With SevenNet-0 (machine-learned potential), we obtain for a (001)-oriented surface of YN [Fm-3m, no. 225] (12.1 Å thick film) a surface energy of 0.9 J/m2.